{"compound": "Ge-Ge bond breaking by HF in aqueous germanium etching (cluster model GeH2(GeH3)-GeH3)", "system": "extra explicit H2O: 2, etchant: 1 mol/L, pathway: direct, no adduct", "method": "ωB97M-V/C-PCM//B3LYP-D4", "remark": "this method missed its lab check; the change with temperature is unreliable; ωB97M-V's barriers for Ge and SiGe are far above those from measured etch rates", "log₁₀(k_TST/s⁻¹) per bond (80 °C, [etchant] = 1 M)": -18.0}